We ran PBEsol ΔSCF on r²SCAN+rVV10 geometries on a surface O atom (bonded to H and Si, and to Zr of the adsorbate; 0.3 Å below the adsorbate-free surface's top heavy atom) beside intact adsorbed ZrCl4 on α-cristobalite SiO<sub>2</sub>(101) surface with 4.9 single silanol groups per nm² (surface coverage 0.61 nm⁻²) (remark: its lab check passed, but had no case like this) and found that its core-level O 1s binding energy (from the vacuum level of the adsorbate-free surface, calibrated to one measured line) is 538.78 eV and its core-level O 1s binding-energy shift (relative to the substrate's own line) is 0.84 eV.